Calculated properties

TMSCl adsorbed on the clean Pt(111) surface, molecular adsorption, coverage 0.94 nm⁻² by rev-vdW-DF2 (remark: the same calculation in r2SCAN+rVV10 missed its lab check; at best metastable, as a reacted form is lower in r2SCAN+rVV10) → E_ads (negative for stable adsorption) -0.63 eV
•Ga≡N3 defect near the Al₂SiO₅/GaN(0001) interface, 0.9 Å into the GaN from interface 1, the Ga face, (0001), of GaN against Al2SiO5, total charge +1, reaction: Ga-H + H on an anion → bare Ga + H2 by r2SCAN + harmonic transition-state theory (remark: one path at one site in one model; only H's modes are counted, with one too many at the saddle; no tunnelling; not checked against measurements) → kinetic isotope effect on the reverse rate constant, kH/kD, at 125 °C 1.3, kinetic isotope effect on the reverse rate constant, kH/kD, at 400 °C 1.3
BAs (No. 216), Al_B at the (111) CTB, rotational twin, q = 0, referenced to the corresponding bulk site by r2SCAN (VASP) (remark: not checked against measurements) → relative defect energy ΔE at a hexagonal (h) site 1.1 Å from the fault mid-plane towards the anion-polar face -0.079 eV, site energy ΔE in a cubic stacking environment, 1.7 Å from the centre of the planar defect towards the cation-terminated face -0.079 eV, relative energy of the site in a cubic-stacked layer 3.8 Å from the fault centre towards the anion-terminated face 0.012 eV, site energy ΔE in a cubic stacking environment, 4.5 Å from the centre of the planar defect towards the cation-terminated face 0.005 eV, relative energy of the site in a cubic-stacked layer 6.6 Å from the fault centre towards the anion-terminated face 0.000 eV
wurtzite AlN alloyed with Lu at 25% of the cation sites, fully relaxed, single Al₃₆Lu₁₂N₄₈ SQS by r2SCAN+rVV10 → effective coordination number of aluminum 4.0, mean bond distance of Al to its bonded neighbours 1.909 Å, effective coordination number of lutetium 4.0, mean bond distance of Lu to its bonded neighbours 2.163 Å, effective coordination number of nitrogen 3.7, mean bond distance of N to its bonded neighbours 1.941 Å
gaseous InCl2(OH), name: dichloro(hydroxo)indium by ωB97X-D3(BJ) → shortest center-to-ligand In-Cl distance 2.282 Å, maximum centre-to-ligand In–Cl distance 2.297 Å, distance between the indium and oxygen atoms 1.958 Å, Cl–In–Cl valence angle 120 °, chlorine–indium–oxygen angle 120 °
gaseous NtBu, name: tert-butylnitrene by ωB97M-V//ωB97X-D3(BJ) (remark: not checked against measurements) → vertical IP 10.02 eV, adiabatic ionization potential with rearrangement of the cation 6.00 eV, vertical electron affinity (VEA) 0.09 eV, negative-ion vertical detachment energy 0.33 eV
amorphous InGaZnO4 of low density (4.75 g/cm³), In atom (bonded to 5 O; 3.22 Å from the defect) at interstitial H (charge +1; as a hydroxyl; nearest metals In at 2.7 Å, In at 2.8 Å, Zn at 2.9 Å, In at 3.2 Å and In at 3.6 Å) by LAK on r2SCAN geometries (remark: such values missed their lab check, which had only other elements; a learned potential made the glass; includes a lasting rearrangement of the glass) → nuclear quadrupole interaction constant C_Q(¹¹⁵In) 338 MHz
amorphous ternary oxide containing indium and zinc in a mole ratio of 2 to 1, O atom (bonded to 5 In; 3.56 Å from the defect) at interstitial H (charge +1; as a hydroxyl; nearest metals Zn at 2.3 Å, In at 2.6 Å, In at 2.6 Å, Zn at 2.6 Å and In at 2.9 Å) by DFT (r2SCAN) (remark: such values missed their lab check; a learned potential made the glass) → ¹⁷O quadrupole coupling C_Q (eQV_zz/h) 3.13 MHz, asymmetry ηQ of the quadrupole coupling tensor 0.55
gadolinium-doped ZrO₂ in the polar Pca2_1 phase, Gd on 6.25% of cation sites with compensating V_O on 1.56% of O sites, (111) film, +1% biaxial strain, Zr₃₀Gd₂O₆₃ SQS cell, single domain, axis 1 = long axis, axis 3 ∥ P (fluorite reference) by DFT (r2SCAN) (remark: not checked against measurements) → effective piezoelectric coefficient d33,f of a clamped film along the film normal 0.06 pm/V
Ce-doped tetragonal Hf₀.₅Zr₀.₅O₂ (P42/nmc) with 3.12% of the cation sites substituted, fully relaxed, single Zr₁₆Hf₁₅CeO₆₄ SQS by r2SCAN+rVV10 → volumetric mass density 8.214 g/cm³, effective polar phonon frequency 180 cm^-1
H at an interstitial site in a-In₂O₃, mean over 20 sites with 2 In around the site, Fermi level at the conduction band minimum, against ½H2 by hybrid DFT (HSE06) (remark: a learned potential made the glass; not checked against measurements) → formation energy in charge state -1 (hydride configurations only for charge -1) 1.52 eV
Sr- and O-deficient SrTiO₃ perovskite (1 V_Sr and 1 V_O in 8 formula units), stress-free monoclinic Cm phase, most stable ordering found, pseudocubic frame with a ≤ b ≤ c by PBEsol on r2SCAN+rVV10 geometries (remark: not checked against measurements) → avg. Sr Born effective charge (BEC, aa component) 2.48 e, avg. Sr Born effective charge (BEC, bb component) 2.48 e, average Born effective charge of Sr along the c axis 2.59 e, avg. Ti Born effective charge (BEC, aa component) 6.79 e, avg. Ti Born effective charge (BEC, bb component) 6.79 e, average Born effective charge of Ti along the c axis 6.39 e